* thermal ALD of Ni2Si from cyclopentadienyl nickel nitrosyl followed by SiH2Cl2 on the Ni-terminated δ-Ni2Si(100) surface (cell axes ordered b < a < c), doses: 10 Pa for 2 s then 100 Pa for 10 s, with 5 s purges: a mean-field microkinetic model on optB88-vdW//rev-vdW-DF2 (worse than guessing on published processes) (remark: this model missed its lab check; the precursor already loosens a ligand as it lands; the model has no sink for the precursor's carbon, so any that stays limits growth; some by-products' volatility is assumed; self-limited growth, off the film's composition) net Ni loading per cycle at T = 200 °C 5.8 atoms/nm², net Si loading per cycle at T = 200 °C 9.1 atoms/nm²
* thermal ALD of Ni on Ni(111) cycling Ni(dmap)2 (step 1), O2 (step 2) and NH3 (step 3), doses: 10 Pa for 2 s then 100 Pa for 10 s then 100 Pa for 10 s, with 5 s purges, dmap: 1-dimethylamino-2-propoxide: a mean-field microkinetic model on r²SCAN+rVV10//rev-vdW-DF2 (worse than guessing on published processes) (remark: this model missed its lab check; the model has no sink for the precursor's carbon, so any that stays limits growth; saturation is unsure, as dense layers rebuild the surface; self-limited growth, with solid NiO favoured) net Ni loading per cycle at T = 200 °C 2.9 atoms/nm²
* thermal ALD of NiSi on Ni/Si-terminated NiSi(010) (axes b < a < c) from Ni(acac)2, then Si3H8, doses: 10 Pa for 2 s then 100 Pa for 10 s, with 5 s purges, acac: acetylacetonate: a mean-field microkinetic model on r²SCAN+rVV10//rev-vdW-DF2 (worse than guessing on published processes) (remark: this model missed its lab check; the precursor already loosens a ligand as it lands; the model has no sink for the precursor's carbon, so any that stays limits growth; saturation is unsure, as dense layers rebuild the surface; no growth of NiSi, with solid C favoured; that may be false, as this functional puts deposition too far uphill) net Ni loading per cycle at T = 300 °C 0.00 atoms/nm², net Si loading per cycle at T = 300 °C 0.00 atoms/nm²